distorted form of the adsorbate-free c-TaN(100) surface, surface Ta atom (bonded to 5 N, and to Ru of the adsorbate; level with the adsorbate-free surface's top heavy atom) beside intact adsorbed Ru(EtCp)2, adsorption density 0.65 nm⁻² / RPBE ΔSCF on r2SCAN+rVV10 geometries (remark: its lab check passed, but had no case like this; the thin slab distorts; the surface is metastable, as it has a lower form; a lower magnetic state wasn't used; partly dissociated, with a bond stretched by over 18%; the slab is probably too thin, so it may be 0.4 eV off; its calibration, in a metal, may not carry over; a bond of the surface opens) / Ta 4f7/2 binding energy (referenced to the Fermi level, calibrated to one measured line): 23.75 eV